First-principles data

compound; system; functional; r(Cl–Ga) of the bond to the substrate prior to the kick [Å]; Bader charge on the kicked Cl atom before the kick [e]; pre-recoil average Bader net charge of the gallium atoms bonded to it [e]
rearranged form of bare β-Ga2O3(010), then modified (O replaced by 2 Cl: 2.9 per nm²); recoil ejection of Cl from the surface, kick along the outward normal to the Cl atom, which has 1 Cl-Ga bond to the surface and is outermost, 1.37 nm² cell at 0 K; r2SCAN meta-GGA; 2.09; -0.51; 1.74